| Formula | Symmetry | Case | Method | Result |
|---|---|---|---|---|
| CuAg$_{7}$(100) slab | #65 | thickness t = 19.4 Å | optPBE-vdW | D(E) averaged from about 0.2 eV below to about 0.2 eV above E$_{F}$ 0.275 states/eV per atom |
| PtSr$_{2}$Ba$_{3}$ | #71 | - | DFT (PBEsol) | D(E) averaged from about 0.2 eV below to about 0.2 eV above E$_{F}$ 0.971 states/eV per atom; VRH shear modulus G 8.17 GPa; Hill-averaged Young's modulus 20.47 GPa; Hill-averaged Poisson ratio 0.252; longitudinal acoustic velocity (polycrystalline average) 2.370 km s⁻¹; polycrystalline transverse sound velocity 1.364 km s⁻¹ |
| SnNbTa(100) slab | #107 | thickness t = 12.3 Å | DFT (PBEsol) | D(E) averaged from about 0.2 eV below to about 0.2 eV above E$_{F}$ 0.681 states/eV per atom |
| Pd$_{2}$Nb$_{3}$(101) slab | #139 | thickness t = 8.3 Å | HISS | D(E) averaged from about 0.2 eV below to about 0.2 eV above E$_{F}$ 0.649 states/eV per atom |
| PtFe$_{2}$(001) slab | #141 | thickness t = 16.9 Å | DFT (PBEsol) | D(E) averaged from about 0.2 eV below to about 0.2 eV above E$_{F}$ 0.986 states/eV per atom; maximum site-projected spin moment 2.924 μB |
| Co$_{4}$Fe | - | (0001) thin film, approximately 8 Å thick, {111} in cubic notation, with platinum replacing the outermost cobalt | DFT (PBEsol) | D(E) averaged from about 0.2 eV below to about 0.2 eV above E$_{F}$ 0.901 states/eV per atom; degree of spin polarisation around E$_{F}$ -36.20 %; maximum site-projected spin moment 2.551 μB |
| ZnNb$_{4}$Ti$_{4}$(100) slab | #139 | thickness t = 14.0 Å | r2SCAN+rVV10 | D(E) averaged from about 0.2 eV below to about 0.2 eV above E$_{F}$ 1.211 states/eV per atom |
| Al$_{3}$Cu$_{7}$Ag$_{2}$(010) slab | #44 | thickness t = 16.6 Å | r2SCAN meta-GGA | D(E) averaged from about 0.2 eV below to about 0.2 eV above E$_{F}$ 0.267 states/eV per atom |
| PdIn2 | I4/mcm | (100) surface, 13.1 Å film | r2SCAN meta-GGA | D(E) averaged from about 0.2 eV below to about 0.2 eV above E$_{F}$ 0.393 states/eV per atom |
| Cu$_{2}$Hf(110) slab | #139 | thickness t = 11.5 Å | v2-sregTM | D(E) averaged from about 0.2 eV below to about 0.2 eV above E$_{F}$ 0.452 states/eV per atom |
| CoRuSc$_{2}$(110) slab | #225 | thickness t = 4.4 Å | HSE06 hybrid DFT | D(E) averaged from about 0.2 eV below to about 0.2 eV above E$_{F}$ 0.556 states/eV per atom; degree of spin polarisation around E$_{F}$ -33.88 %; maximum site-projected spin moment 1.832 μB |
| Zn$_{5}$PtY$_{6}$(010) slab | #65 | thickness t = 22.3 Å | r2SCAN+SOC | D(E) averaged from about 0.2 eV below to about 0.2 eV above E$_{F}$ 0.687 states/eV per atom |